Calculated properties

We ran an NMR calculation (GIPAW in PBEsol) on monoclinic SiPN₃ in P2₁, no. 4 (element: P) and found that its largest span of ³¹P's shielding is 203 ppm.